Simulation summary

| crystal | symmetry | system | method | average nearest-neighbor distance [Å] | film thickness (nucleus to nucleus) [Å] | minimum atomic pair distance r_min [Å] |
|---|---|---|---|---|---|---|
| Ag-Cu compound Ag4Cu | C2/m | (001) surface, 11.4 Å film | r²SCAN | 2.687 | 10.11 | 2.462 |
| Y5Sn3 | I4/mcm | (101) surface, 8.1 Å film | r²SCAN | 3.095 | 6.728 | 3.012 |
| Bi2SO6 | C2/c | (001) surface, 3.9 Å film | HSE | 1.732 | 2.206 | 1.454 |
| SrNi4Sn2 | I4/mcm | (101) surface, 8.2 Å film | r²SCAN | 2.514 | 7.248 | 2.290 |
| B4P3As | P3m1 | (11-20) surface, 4.8 Å film | HSE | 1.913 | 3.704 | 1.869 |
| Cu2Ge (copper germanide) | P4/nmm | (100) surface, 9.2 Å film | r²SCAN | 2.442 | 7.454 | 2.392 |
| Mg-Au-Ag compound Mg2AuAg | Fm-3m | (110) surface, 18.5 Å film | r²SCAN | 2.813 | 16.40 | 2.732 |
| Mg3ZrCu4 | R-3m | (10-10) surface, 3.8 Å film | r²SCAN | 2.554 | 3.018 | 2.478 |